Computed values

1. individual Fe adatom at the Rh(111) B-step with triangular microfacets: GGA-PBEsol nearest-neighbour distance to Rh at the foot of the step 2.40 Å, Bader charge at the step's foot 0.52 e, absolute Hirshfeld spin moment at the foot of the step 3.28 μB